crystal & space group & functional & remark & mixing enthalpy with respect to R$\bar{3}$m Sr$_{2}$TeBr$_{2}$ and R$\bar{3}$m Ba$_{2}$TeBr$_{2}$ [meV/atom] \\
\hline
BaSrTeBr2 & P2/m & LDA (VWN) & doubtful: it includes the strain energy of another functional's geometry & 3.009 \\